Calculated properties

HfO2 (Pca21), La on Hf's site next to interstitial H, charge -1, spin 1/2, about C1 symmetry | HSE06 (remark: this charge is never the stable one; the electron may be partly the host's own) | total net spin on hydrogen atoms: 0.50 electrons | total net spin on hafnium atoms: 0.06 electrons | total net spin on lanthanum atoms: 0.01 electrons | total net spin on oxygen atoms: 0.43 electrons